SiGe4C3 [P-43m] / SCAN / excess enthalpy over a mechanical mixture of P-43m Si5C3 and P-43m Ge5C3 64.67 meV per atom
Si2Ge3C3 [#160] / WC (remark: doubtful: it includes the strain energy of another functional's geometry) / excess enthalpy over a mechanical mixture of P-43m Si5C3 and P-43m Ge5C3 41.32 meV per atom